Simulation summary

An In atom (with a share of the trapped electrons; neighbours O at 2.16, 2.19 and 2.23 Å; nearest metal Zn at 2.62 Å; 1.71 Å from the defect) at an O vacancy holding one H (charge -1; as H on metal; the missing O was bonded to 1 In, 1 Ga and 1 Zn; nearest metals In at 1.7 Å, Zn at 1.8 Å, Ga at 2.3 Å, In at 3.7 Å and In at 4.2 Å) in low-density a-InGaZnO4 model with ρ = 4.75 g·cm⁻³ was studied in r²SCAN (remark: such values missed their lab check, which had only other elements; a learned potential made the glass; metals trap two of the electrons, and in HSE06 such forms are almost never as stable as charge +1), where its indium-115 quadrupolar coupling C_Q equals -417 MHz and its asymmetry parameter η of the electric field gradient tensor equals 0.60.